Calculated properties

LiTm₂PS₂ (P-3m1, no. 164) was studied in r2SCAN, where its G-modulus equals 40 GPa and its Young's modulus E equals 100 GPa.
Within r2SCAN, RhSi (P2₁/c, no. 14) is found to have a heat of formation of -0.79 eV atom⁻¹. Experiment gives RhSi (P213) a formation enthalpy of -122.17 kJ/mol, or -0.63312 eV/atom.